First-principles data

compound; space group; theory; remark; elastic constant C11 [GPa]; elastic constant C12 [GPa]; elastic constant C13 [GPa]; elastic constant C33 [GPa]; elastic constant C44 [GPa]
Nb3Pb2; P4/mbm; PET-OMat-S (machine-learned potential); -; -602.2; 885.3; 99.91; 154.9; 75.87
Cs3MoO3H3; R3; PET-MAD-S 1.6+D3(BJ) (machine-learned potential); -; 21.31; 40.09; 23.60; 23.51; 9.02
ScBN2; R3m; DFT (PBEsol); doubtful: the cell is unstable against strain in DFT; 122.5; 217.7; 124.9; 522.5; -192.5
La3Ni2; I4/mmm; SevenNet-l3i5 (machine-learned potential); -; 87.12; 33.01; 34.95; 70.43; -7.24
Zn2InSn2; I4/mmm; PET-OMAD-S (machine-learned potential); doubtful: the cell is unstable against strain in DFT; 45.03; 62.66; 38.77; 60.55; 18.00
ScFe2CoC; P4/mmm; HSE06 hybrid DFT; doubtful: the cell is unstable against strain in DFT; 187.7; 52.29; 79.16; 256.1; -198.2
Cu6Ga; R-3m; PET-OMAD-S (machine-learned potential); -; 239.0; 110.7; 76.06; 269.4; 28.66
MgAg2F8; I422; PET-MAD-S 1.6 (machine-learned potential); -; 42.41; 67.08; 36.14; 137.0; 27.13